The (100) surface of NaNiO2 in Pmmn (11.2 Å film) was studied in PBEsol+DMFT, where its calculated energy gap equals 0.00 eV. a Zr3RhN(110) slab in Cmcm (9.4 Å thick) was studied in r2SCAN+SOC, where its calculated energy gap equals 0.00 eV. The (110) surface of RuIrCuAl in P4mm (8.1 Å film) was studied in DFT-HSE06, where its calculated energy gap equals 0.00 eV. Na6AsBi in P-6m2 was studied in HISS, where its calculated energy gap equals 0.57 eV. Within DFT-PBEsol, a slab cut parallel to the (100) plane of SrTeO4 (approximately 8 Å thick, with Se on the outermost O sites) is found to have a calculated energy gap of 0.81 eV. Within DFT-HSE06, a Hf2TiC2(001) slab in C2/m (11.7 Å thick) is found to have a calculated energy gap of 0.00 eV. The (110) surface of WAlO4 in C2/m (9.7 Å film) was studied in DFT-HSE06, where its calculated energy gap equals 2.24 eV. V4SiSb2 in I4/mcm was studied in DFT-r2SCAN, where its calculated energy gap equals 0.00 eV. Within DFT-HSE06, MgLa2Co2 in Immm is found to have a calculated energy gap of 0.00 eV. In2Ga4TeS3Se2 in Cm was studied in r2SCAN-L, where its calculated energy gap equals 1.35 eV. Mg2NiGa3 in Cmcm was studied in vdW-DF2, where its calculated energy gap equals 0.00 eV. Within HSE12, TiCo6Al5 in Cmmm is found to have a calculated energy gap of 0.00 eV. Within PBEsol+DMFT, a HfNbMn2(110) slab in Fm-3m (6.5 Å thick) is found to have a calculated energy gap of 0.00 eV. Within DFT-HSE06, a SrMgZnGa2(100) slab in I-4m2 (6.5 Å thick) is found to have a calculated energy gap of 0.00 eV. perovskite LuGaO3 in Pnma was studied in TM, where its calculated energy gap equals 4.07 eV. a Rb2ReCl6(111) slab in Fm-3m (11.5 Å thick) was studied in DFT-HSE06 (remark: not the ground state), where its calculated energy gap equals 3.03 eV. Within DFT-HSE06, a slab cut parallel to the (010) plane of FePd5 (approximately 11 Å thick, with Pt on the outermost Pd sites) is found to have a calculated energy gap of 0.00 eV. NbMoAl2 in P4mm was studied in DFT-HSE06, where its calculated energy gap equals 0.00 eV. HfCo4As2 in P42/mnm was studied in DFT-HSE06, where its calculated energy gap equals 0.00 eV. A (110) film of ScHfZn2 (about 9 Å thick, with Ag for the outermost Hf) was studied in DFT-r2SCAN, where its calculated energy gap equals 0.00 eV. Within vdW-DF-cx, a Ta2Nb(100) slab in I4/mmm (9.8 Å thick) is found to have a calculated energy gap of 0.00 eV. A slab cut parallel to the (11-20) plane of NiF3 (approximately 10 Å thick, with H on the outermost F sites) was studied in HSE03, where its calculated energy gap equals 1.07 eV. a Sr2CN2F2(11-20) slab in P-3m1 (10.0 Å thick) was studied in HISS, where its calculated energy gap equals 4.20 eV. Within HSE06+D3, a nanosheet of ZrSe2Br2 in P-1 (number of layers: 1) is found to have a calculated energy gap of 2.32 eV. Within DFT-HSE06, a TiVMo2N4(11-20) slab in P-6m2 (7.0 Å thick) is found to have a calculated energy gap of 0.00 eV. Within LDA (VWN), the (100) surface of Ti2NbZn in I4/mmm (3.9 Å film) is found to have a calculated energy gap of 0.00 eV. Within DFT-HSE06, a LaAu4(001) slab in I4/mmm (9.7 Å thick) is found to have a calculated energy gap of 0.00 eV. Within DFT (LDA), a slab cut parallel to the (110) plane of CaHg (approximately 10 Å thick, with Zn on the outermost Hg sites) is found to have a calculated energy gap of 0.00 eV. a ZnSiSb2(110) slab in I-42d (6.4 Å thick) was studied in MS1 (remark: doubtful: the gap is so narrow that the bands may be crossed or inverted), where its calculated energy gap equals 0.05 eV. Within GW (G₀W₀@HSE06), Ba3SrO3 in R3m is found to have a calculated energy gap of 0.73 eV. Within DFT-HSE06, a slab cut parallel to the (001) plane of MgAs2 (approximately 8 Å thick) is found to have a calculated energy gap of 1.53 eV. a BaSrPd2P2(11-20) slab in P-3m1 (6.2 Å thick) was studied in DFT-HSE06, where its calculated energy gap equals 0.00 eV.